Computed values

PBEsol gives a (100)-oriented surface of GaBiO3 (space group Pnma) (8.4 Å thin film) a VBM depth below vacuum of 5.70 eV.
HSE06 predicts that Nb3V3Fe2 (space group Fmmm) (remark: doubtful: it includes the strain energy of another functional's geometry) has a formation enthalpy of 0.31 eV/atom.
r²SCAN+SOC gives a (100)-oriented surface of Ga3PtSr (space group I4mm) (6.5 Å thin film) a workfunction of 3.81 eV.
r2SCAN predicts that Pd substituting for Ni (next to 4 Co and 4 Ni) in Y2Co5Ni5 (space group Pmmm) (1 in 10) has a density of states within about 0.4 eV of the Fermi energy of 0.778 states/eV per atom, a spin polarisation in the vicinity of the Fermi level of -60.99 %, a net spin magnetic moment per cell of 20.33 μB and a largest atomic spin magnetic moment of 1.920 μB.
r2SCAN predicts that Cl incorporated on the S sublattice (Cl_S) (site 1 of 2) in Zn5S2SeTe2 (space group Cm) (site fraction 1/6) has a lattice parameter a of 13.52 Å, a unit-cell edge length b of 4.133 Å, a unit-cell edge length c of 9.962 Å, an average nearest-neighbor distance at the 4-coordinate dopant site of 2.625 Å and an atomic volume change ΔΩ/Ω_0 of 2.425 %.
PBEsol gives CoOsF6 (space group R-3) a formation enthalpy of -1.62 eV/atom.
HSE12s predicts that a (11-20)-oriented surface of ScLaSe2 (space group R-3m) (15.9 Å thin film) has a calculated energy band gap of 0.00 eV.
HSE06 gives MoVSi2Ge2 (space group Aem2) a density of states within about 0.4 eV of the Fermi energy of 0.275 states/eV per atom, a modulus of rigidity (Hill average) of 146.6 GPa, a modulus of elasticity (Hill average) of 350.1 GPa, a maximum phonon frequency at Γ (simulation cell) of 370.1 cm⁻¹, a mixing enthalpy with respect to Cmme VMoGe4 and Cmme VMoSi4 of 27.20 meV/atom and a Poisson's ratio (Voigt–Reuss–Hill average) of 0.194.